[r2SCAN+rVV10] siloxane-terminated α-quartz SiO2(0001), bare, etch step (*O)SiF3 + H2O(g) → *OH + SiF3(OH)(g) (H2O breaking the last Si-O back bond; once the site has reacted with 3 HF), simulation cell of 1.44 nm²: length of the new oxygen–hydrogen bond in the reaction product = 0.97 Å